First-principles data

Tl2GaF8 (C2/m) by r2SCAN → R at λ = 450 nm 4 %, R at λ = 550 nm 2 %, R at λ = 633 nm 7 %, R at λ = 650 nm 13 %
Ag3BiCd2O6 (C2/m) by r2SCAN → C44 4.7 GPa, C55 6.5 GPa, C66 32.3 GPa, C15 -2.1 GPa, C25 -0.4 GPa, C35 -5.8 GPa
double perovskite Ca2IrMgO6, iridium-193 Mössbauer spectra by r2SCAN → Ir Mössbauer isomer shift with respect to iridium metal 0.94 mm/s
N3Sc4Sn (P63/mmc) by r2SCAN → ρλ along the worst axis 95.4 ×10⁻¹⁶ Ω m²
F5H4Na (I41/a) by r2SCAN → conduction-band density-of-states effective mass 0.62 m_e, electron effective density of states (Nc) at 300 K 1.2e+19 per cm³, gap to the next-higher conduction band 3.90 eV, hole eff. mass 11 m_e, hole DOS effective mass 27 m_e, effective DOS Nv (T = 300 K) 3.4e+21 per cm³
CoGeMnNi (F-43m) by r2SCAN → C11 244 GPa, C12 142 GPa, C44 119 GPa
Br6LiPuTl (P-31c) by HSE06 → calculated band-gap energy 1.4 eV
TlSc5S8 (C2/m) by r2SCAN shifted to the HSE06 gap → calculated blueshift of the absorption onset from the bandgap 0.44 eV, lowest photon energy with direct absorption coefficient α_dir ≥ 10 μm⁻¹ 3.33 eV, direct contribution to the absorption coefficient at 589 nm 0.00 per μm, photovoltaic efficiency limit of a 0.5 μm film from direct optical transitions 5.4 %
NaCuIn2Te4 (I-4) by r2SCAN+rVV10 shifted to the HSE06 gap → calculated blueshift of the absorption onset from the bandgap 0.05 eV, lowest photon energy with direct absorption coefficient α_dir ≥ 10 μm⁻¹ 2.14 eV, direct contribution to the absorption coefficient at 589 nm 9.2 per μm, photovoltaic efficiency limit of a 0.5 μm film from direct optical transitions 31.6 %
Br5NpPu (P21/m) by r2SCAN+rVV10 → occupation n_6d per Np atom 1.8, occupation n_5f per Np atom 4.3, occupied Np 5f band centre relative to the VBM -1.24 eV, occupation n_6d per Pu atom 1.7, occupation n_5f per Pu atom 5.6, occupied Pu 5f band centre relative to the VBM -0.70 eV
K2LiLuSb2 (Ibam) by r2SCAN+rVV10 → conduction-band density-of-states effective mass 2.5 m_e, electron effective density of states (Nc) at 300 K 9.7e+19 per cm³, gap to the next-higher conduction band 0.08 eV, hole eff. mass 0.82 m_e, hole DOS effective mass 1.5 m_e, effective DOS Nv (T = 300 K) 4.7e+19 per cm³
Ni2InTe3 (P-3m1) by r2SCAN+rVV10 → elastic shear modulus 26.8 GPa, E-modulus 68.7 GPa, ν 0.28, theoretical density 7.59 g/cc, bulk modulus B 50.4 GPa, Ranganathan–Ostoja-Starzewski anisotropy index 1.5
NiTe2Zr (Cmce) by r2SCAN+rVV10 → occupation n_5p per Te atom 4.3, centroid of the occupied Te 5p PDOS (EF = 0) -3.26 eV
NiO6OsRa (P312) by r2SCAN+U → magnitude of the Ni spin magnetic moment with spin-orbit coupling 1.63 μ_B
AcBO3 (Pnma) by r2SCAN → enthalpy of formation -3.4 eV per atom
Ge7Ni12Pd2 (P-6) by HSE06 → calculated band-gap energy 0.0 eV
Cs2Rb3TlF6 (C2/m) by r2SCAN → energy above the ground-state hull 20 meV per atom, cohesive energy Ec 3.60 eV per atom, theoretical density 4.89 g/cc, SOC-corrected formation energy -2.669 eV per atom
PbPaF6 (Fm-3m) by r2SCAN shifted to the HSE06 gap → lowest photon energy with direct absorption coefficient α_dir ≥ 10 μm⁻¹ 5.92 eV, direct contribution to the absorption coefficient at 589 nm 0.00 per μm, photovoltaic efficiency limit of a 0.5 μm film from direct optical transitions 0.0 %
La3Pt4 (R-3) by r2SCAN → optical absorption per unit volume of a small spherical particle in water between 400 and 700 nm 14 μm²/μm³, optical absorption per unit volume of a small spherical particle in water between 700 and 1350 nm 5.0 μm²/μm³
Ag2Al3Hf2IrZr (Amm2) by r2SCAN → lightness in the CIE L*a*b* color space 73, a* value 4, CIE 1976 b* coordinate -2, CIELAB chroma C* 5
Ge6Mn7Zr4 (Im-3m) by r2SCAN → EFG Vzz (Zr) 7.54 ×10²¹ V/m², Zr quadrupolar asymmetry parameter ηQ 0.00, abs(CQ) for Zr 32.1 MHz, position of the highest-frequency peak in the zirconium NQR spectrum 9.63 MHz, EFG Vzz (Ge) 4.70 ×10²¹ V/m², Ge quadrupolar asymmetry parameter ηQ 0.00
Au3CuPt (C2/c) by r2SCAN → ρλ along the worst axis 11.8 ×10⁻¹⁶ Ω m²
C5H8O3 (C2/c) by r2SCAN+rVV10 → electron band mass 4.00 m_e
CaC2-type C2Lu by r2SCAN → intraband plasma frequency 7.27 eV, square root of the mean-square Fermi velocity 10.8 ×10⁵ m/s, ρλ 10.3 ×10⁻¹⁶ Ω m², minimum plasma frequency 6.84 eV, maximum plasma frequency 8.06 eV, ρ0λ along the best axis 8.37 ×10⁻¹⁶ Ω m²
TiNb3Cr8 (P3m1) by r2SCAN → nearest-neighbour spacing d(Cr–Cr) 2.38 Å, shortest Nb–Cr bond length 2.82 Å, shortest Ti–Cr bond length 2.84 Å
ScZrSb (I4/mmm) by r2SCAN → lightness in the CIE L*a*b* color space 71, a* value 6, CIE 1976 b* coordinate 2, CIELAB chroma C* 7
NO4Y (Pcca) by r2SCAN+rVV10 → mh* along c 1.6 m_e, hole effective mass along [100] 1.8 m_e
Ag10BaZn2 (Fmmm) by r2SCAN → cell volume per atom 19 Å^3/atom
MnRhTi4 (P4/mmm) by r2SCAN → occupation n_3d per Ti atom 2.9, centroid of the occupied Ti 3d PDOS (EF = 0) -1.45 eV, occupation n_3d per Mn atom 5.9, centroid of the occupied Mn 3d PDOS (EF = 0) -1.85 eV, occupation n_4d per Rh atom 8.3, centroid of the occupied Rh 4d PDOS (EF = 0) -3.40 eV
Ga2SbOCl7 (P21/m) by r2SCAN with spin–orbit coupling → r2SCAN band gap with spin-orbit coupling 4.22 eV
LaMg4Ge2 (P42/mnm) by r2SCAN → intraband plasma frequency 3.86 eV, square root of the mean-square Fermi velocity 6.80 ×10⁵ m/s, ρλ 24.2 ×10⁻¹⁶ Ω m², minimum plasma frequency 3.54 eV, maximum plasma frequency 4.44 eV, ρ0λ along the best axis 18.5 ×10⁻¹⁶ Ω m²
NaNS2O4F2 (P21/c) by r2SCAN shifted to the HSE06 gap → refractive index n (λ → ∞) 1.51, optical dielectric constant 2.29, n at 589 nm 1.52, zero-frequency electronic birefringence Δn(0) 0.067, Δn(589 nm) 0.072, Abbe value 72